Simulation summary

At the PBEsol+DMFT level, the point defect Cu<sub>Si</sub> in akimotoite (magnesium metasilicate) (No. 148) (1 of 8 replaced) shows a largest paramagnetic-state d-shell local moment at long times of 0.525 μ_B and a maximum instantaneous local moment of a d shell of 1.004 μ_B.
According to HLE16, a (001)-oriented slab of LaBiO<sub>4</sub> (≈10-Å-thick layer with the outermost O substituted by Se, indices in the ordered crystal's lattice basis) (remark: doubtful: the gap is so narrow that the bands may be crossed or inverted) has a calculated lowest direct band-gap energy E<sub>dir</sub> of 0.100 eV.
At the mBEEF level, the neutral point defect V<sub>Hf</sub> in Hf<sub>2</sub>Ti<sub>2</sub>Al<sub>3</sub> (No. 65) (relative to the pure elements, supercell of 28 atoms) (remark: doubtful: it includes the strain energy of another functional's geometry) shows a formation energy of 3.86 eV.
At the r²SCAN level, a (101) slab of rubidium calcium chloride (RbCaCl<sub>3</sub>) (No. 127) (8.7 Å thick film) shows an electron affinity χ of 1.86 eV.
At the r²SCAN level, a neutral Zn vacancy (site 3 of 3) in Cd4Zn3Te7 (Imm2) (28-atom cell) shows an average outward displacement of the defect's nearest neighbors of -0.114 Å and a maximum atomic displacement in the host lattice of 0.148 Å.
At the MS-B86bl level, NiAlGe (F-43m) shows a D(E) averaged from about 0.4 eV below to about 0.4 eV above E<sub>F</sub> of 0.327 states/eV per atom.
At the vdW-DF-cx level, the (100) surface of Ti2Ru (I4/mmm) (7.6 Å film) (remark: doubtful: it includes the strain energy of another functional's geometry) shows a specific surface energy of 3.00 J/m².
At the r²SCAN level, a (11-20)-oriented ScInSe<sub>2</sub> surface (No. 166) (9.6 Å thick film) shows a VBM depth below vacuum of 4.18 eV.
At the PET-OMat-S+D3(BJ) (machine-learned potential) level, calcium iodide (CaI<sub>2</sub>) (No. 166) shows an average volume per atom of 39.6 Å³ per atom.
According to AM05, a (001)-oriented V<sub>7</sub>Mo<sub>2</sub> surface (No. 12) (8.5 Å thick film) (remark: doubtful: it includes the strain energy of another functional's geometry) has a specific surface energy of 3.17 J/m².
According to HISS, a (110)-oriented MgRuNiGa surface (No. 216) (6.3 Å thick film) (remark: doubtful: it includes the strain energy of another functional's geometry) has a specific surface energy of 1.90 J/m².
According to PBEsol, a neutral In vacancy (site 3 of 3) in LaRh6In5 (Cmmm) (36-atom cell, from the pure elements) has a formation energy of 2.54 eV.
At the r2SCAN+SOC level, Au<sub>7</sub>GaSn<sub>2</sub>Sb<sub>2</sub> (No. 139) shows a D(E) averaged from about 0.4 eV below to about 0.4 eV above E<sub>F</sub> of 0.419 states/eV per atom.
At the HSE06 level, the neutral point defect Cu<sub>i</sub> in ordered Cd<sub>0.375</sub>Zn<sub>0.625</sub>S<sub>0.625</sub>Se<sub>0.375</sub> (No. 8) (relative to the pure elements, supercell of 32 atoms) (remark: doubtful: it includes the strain energy of another functional's geometry) shows a formation energy of 2.66 eV.
At the MS0 level, Ba<sub>2</sub>Mg<sub>3</sub>Si<sub>4</sub> (No. 12) shows a D(E) averaged from about 0.4 eV below to about 0.4 eV above E<sub>F</sub> of 0.216 states/eV per atom.
According to B3PW91, the point defect Hf<sub>Sr</sub> in α-strontium metatantalate (1 of 4 replaced) has a calculated electronic gap between occupied and empty levels of 0.000 eV.
According to PBEsol, a (11-20)-oriented CaCu<sub>2</sub>Al surface (No. 160) (4.2 Å thick film) has a specific surface energy of 1.18 J/m².
According to DD-r2SCANH, the point defect C<sub>N</sub> (site 5 of 5) in ordered Sc<sub>0.375</sub>In<sub>0.375</sub>Ga<sub>0.25</sub>N (No. 12) (1 of 24 replaced) has a calculated electronic gap between occupied and empty levels of 1.235 eV, a total magnetic moment per cell of 1 μ_B and a highest spin moment of any atom of 0.568 μ_B.
According to r²SCAN, the point defect Zr<sub>Sc</sub> (12-fold site) in Sc<sub>5</sub>Pd<sub>2</sub>Au (No. 140) (1 of 20 replaced) has a lattice parameter a of 7.257 Å, a unit-cell edge length c of 12.27 Å, an average nearest-neighbor distance at the 12-coordinate dopant site of 3.150 Å and a ΔV<sub>atom</sub>/V<sub>atom</sub> of -0.051 %.
According to LDA, a (001)-oriented Nb<sub>2</sub>W surface (No. 139) (14.6 Å thick film) (remark: doubtful: it includes the strain energy of another functional's geometry) has a specific surface energy of 2.93 J/m².
When bulk GaAs (F-43m) is measured, the band gap is 1.42 eV (300 K, bulk). According to r2SCAN+D3(BJ), a (100) slab of gallium arsenide (GaAs) (No. 136) (6.9 Å thick film) has a calculated lowest direct band-gap energy E<sub>dir</sub> of 1.351 eV.
At the HSE06 level, Zn substituting for Al (next to 8 Al and 4 Mg) in MgAl2 (Fddd) (1 in 16) (remark: doubtful: it includes the strain energy of another functional's geometry) shows an energy of substitution of -0.02 eV.
According to TASK, Mg<sub>2</sub>HgO<sub>3</sub> (No. 12) has an average electron effective mass of 0.26 m0.
At the rev-vdW-DF2 level, the point defect Ir<sub>W</sub> in tungsten diarsenide (WAs<sub>2</sub>) (No. 12) (1 of 12 replaced) shows an energy of substitution of 0.34 eV.
At the PBEsol level, the point defect Hg<sub>Cu</sub> in ScCuSnS<sub>3</sub> (No. 11) (1 of 6 replaced) (remark: doubtful) shows an energy of substitution of 1.94 eV.
At the optB88-vdW level, ordered Hf<sub>2</sub>TiSi<sub>0.5</sub>Ge<sub>1.5</sub> (No. 38) shows an average volume per atom of 18.0 Å³ per atom.
According to r²SCAN, La<sub>3</sub>Rh<sub>2</sub>In<sub>3</sub> (No. 189) has a lattice parameter a of 7.706 Å, a unit-cell edge length c of 3.992 Å, a theoretical density of 7.820 g/cc, a mean NN distance of 3.032 Å and a separation of the closest pair of atoms of 3.018 Å.
At the r²SCAN level, the (010) surface of InAl4As3Sb2 (Cm) (4.2 Å film) shows a VBM depth below vacuum of 5.56 eV.
At the r²SCAN level, a (100)-oriented slab of Ta<sub>4</sub>WC<sub>5</sub> (approximately 14 Å thick, {211} in cubic notation) shows a WF of 4.25 eV.
According to r²SCAN, the neutral point defect V<sub>Ga</sub> (site 3 of 4) in Ga<sub>9</sub>NAs<sub>8</sub> (No. 157) (cell size N<sub>atoms</sub> = 36) has a maximum atomic displacement in the host lattice of 0.463 Å.
At the r²SCAN level, Cl substituting for C (site 1 of 2) in Ti8C4N3O (R-3m) (1 in 8) shows a D(E) averaged from about 0.4 eV below to about 0.4 eV above E<sub>F</sub> of 0.361 states/eV per atom.
According to HSE06, the point defect F<sub>O</sub> in Bi<sub>3</sub>Se<sub>3</sub>O (No. 176) (1 of 4 replaced) (remark: doubtful) has a D(E) averaged from about 0.4 eV below to about 0.4 eV above E<sub>F</sub> of 0.324 states/eV per atom.